When one HF molecule in amorphous-phase GeS2 (at one cell's lowest site, centred 3.19 Å from the nearest atom of the undisturbed glass, closest contact H to S 2.21 Å, at rest) is calculated with r2SCAN+rVV10 (remark: a learned potential made the glass), the q_Bader(molecule) is -0.07 e, the guest molecule bond length is 0.952 Å, the displacement of the most displaced atom of the amorphous host is 0.09 Å and the deformation energy of the glass is 0.02 eV.
We ran HSE06 on F on O's site in amorphous In-Ga-Zn oxide (In:Ga:Zn = 1:4:1) (at an O site originally bonded to Ga at 1.83 Å, Ga at 1.87 Å, In at 2.25 Å) (remark: a learned potential made the glass; not checked against measurements; one site in one model) and found that its Fermi level, counted upwards from the conduction band minimum, at which the ion takes two electrons and parts into a neutral O vacancy and a distant ion (charge +1) is 0.15 eV.
When W(Ga) in monoclinic Ga2O3 (charge +1, spin 1, on the Ga site with 6 O at a mean 2.00 Å, about C1 symmetry, nucleus: Ga with 4 O at 1.83 to 1.85 Å, 3.38 Å from the atom with the most spin) is calculated with DD-PBE0 on HSE06 geometries (remark: the isotropic part lacks core polarization), the A_iso(⁶⁹Ga) is 35.5 MHz and the Ga-69 dipolar hyperfine constant A_dip (A∥ = A_iso + 2A_dip) is 1.42 MHz.
When the loss of one H atom from adsorbed CH3OH to the Mo(321) surface, leaving CH3O* and H*, at a CO precoverage of 9.0 per nm² (1.11 nm² cell) is calculated with rev-vdW-DF2 (remark: the layer has a lower arrangement that the search missed; the layer rearranges into a higher form than its reference, and a lower one may exist; the search may have missed a lower arrangement of the layer), the O-H separation at the saddle point for the dissociating bond is 1.25 Å, the ν‡ (magnitude of the imaginary frequency, fixed slab) is 1326 1/cm, the net QTAIM charge on the adsorbate in the transition state is -0.28 e and the ZPE(TS) − ZPE(reactant state) is -0.19 eV.